Simulation summary

crystal & system & theory & remark & result \\
\hline
amorphous oxide with a metal composition of In:Ga:Zn = 5:1:3 & In atom (bonded to 5 O; 3.68 Å from the defect) at an O vacancy (charge 0; the missing O was bonded to 3 In and 1 Zn; nearest metals In at 1.7 Å, In at 1.9 Å, Zn at 2.2 Å, In at 2.7 Å and In at 3.5 Å) & r2SCAN meta-GGA & such values missed their lab check, which had only other elements; a learned potential made the glass & ¹¹⁵In quadrupolar coupling constant C_Q -169 MHz; EFG tensor asymmetry 0.50 \\
SiH$_{2}$I(a) → SiH$_{2}$(a) + I(a) on the Si-terminated (112) face of the tetragonal polymorph of WSi$_{2}$ & - & r2SCAN+rVV10//rev-vdW-DF2 & the same calculation in rev-vdW-DF2 missed its lab check; no saddle, as the path falls straight to the products & barrier along the proposed path, relative to the adsorbed reactant 0.18 eV \\
interstitial H near the interface of SiO2 on Si0.5Ge0.5(001) strained to Si & 8.4 Å into the Si0.5Ge0.5 from interface 1, bonded to 1 Ge + 1 Si at charge +1, bonded to 1 Si at charge -1 & HSE06 hybrid DFT & one site in one model; one charge is only metastable; this method missed its lab check; includes rebonding & offset ΔQ of the potential energy minima in the configuration coordinate diagram, 0/-1 6.9 amu^½ Å \\
the gas-phase reaction Ir(C2H4)2Cp → Ir(C2H4)Cp + C2H4 & - & a collision-limit estimate on ωB97M(2)//PBE0-D3(BJ) with Lindemann falloff & not checked against measurements & log₁₀ k$_{ub}$ (s⁻¹), upper bound at T = 300 °C and p(N$_{2}$) = 100 Pa -1.2 \\
isolated neutral C–Si diatomic system & lowest electronic state found, relative to the separate atoms & scalar-relativistic LDA & not checked against measurements & interaction potential at an internuclear distance of 0.07 Å 10884.3 eV; interaction potential at an internuclear distance of 0.1 Å 6460.2 eV; interaction potential at an internuclear distance of 0.125 Å 4537.7 eV; interaction potential at an internuclear distance of 0.15 Å 3352.3 eV; interaction potential at an internuclear distance of 0.2 Å 2033.1 eV; interaction potential at an internuclear distance of 0.25 Å 1338.6 eV \\
gas-phase reaction B(NMe2)2 → B(NMe2) + NMe2 & - & a collision-limit estimate on r2SCAN-D4//PBE0-D3(BJ) & not checked against measurements & log10 of the upper limit to the high-pressure-limit rate constant (s⁻¹) at 200 °C -17.9; log10 of the upper limit to the high-pressure-limit rate constant (s⁻¹) at 300 °C -11.5; log10 of the upper limit to the high-pressure-limit rate constant (s⁻¹) at 400 °C -7.0 \\
perovskite BaTiO3 with 4 Ca for Ba in 8 formula units & one quasi-random cell, stress-free, space group Pmm2, pseudocubic axes a ≤ b ≤ c & r2SCAN+rVV10 & this method missed its lab check; the perovskite cell's tilts and polarity may come from its cation order; the cell is polar, so this may be a frozen ferroelectric's response & ω$_{soft}$ (E ∥ a) 94 cm⁻¹; ω$_{soft}$ (E ∥ b) 74 cm⁻¹; soft TO mode frequency for E ∥ c 169 cm⁻¹; fraction of the a-axis ionic permittivity due to the soft mode 0.30; fraction of the b-axis ionic permittivity due to the soft mode 0.50; relative contribution of the soft mode to the lattice dielectric constant along c 0.17 \\
corundum (Al$_{2}$O$_{3}$) & defect pair of Si on the Al site and C on the O site, charge -3, C1 symmetry, local vibrational mode: the 2nd highest of 2 & r2SCAN meta-GGA & its lab check passed, but had no case like this & harmonic wavenumber ν̃ 964 cm⁻¹; harmonic vibrational frequency with silicon-30 substituted for the defect's silicon-28 atom 963 cm⁻¹; vibrational frequency in the harmonic approximation with the defect's C labelled as ¹³C rather than ¹²C 937 cm⁻¹ \\